Simulation summary

At the HSE06 level, Co4Ir8Mo3Ta [#8] shows an E_form of -0.14 eV per atom.
At the BLYP level, the point defect P_{S} (site 1 of 3) in Ba2TeS4 [#11] (on 1 of 16 sublattice sites) shows a total spin moment m_s of the cell of 1 μB and a max. atomic spin moment m_s of 0.222 μB.
At the PET-OMAD-S (machine-learned potential) level, Ge substituting for C in Ti3CN2 [P21/m] (1 in 4) shows a substitutional energy of 4.31 eV.
According to rev-vdW-DF2, the point defect Bi_{Te} in 1T-titanium(IV) telluride (on 1 of 18 sublattice sites) has a substitutional energy of 1.19 eV.
At the BEEF-vdW level, InTi2Hf [#123] shows a volume of 19.4 Å^3/atom.
At the r2SCAN level, the point defect P_{Te} (next to 5 La and 1 Te) in La3NTe3 [#12] (8.33% P-doped) shows a total spin moment m_s of the cell of 1 μB and a max. atomic spin moment m_s of 0.376 μB.
According to PBEsol, Al substituting for Co in CoPt3 [Pm-3m] (1 in 8) has an a-axis lattice constant of 3.835 Å, a mean distance between the dopant and its 12 nearest neighbours of 2.723 Å and a relative change in volume per atom of 0.574 %.
According to HSE06, ScLa3O6 [#36] has an a-axis lattice constant of 9.425 Å, a lattice parameter b of 11.83 Å and a cell length c of 5.811 Å.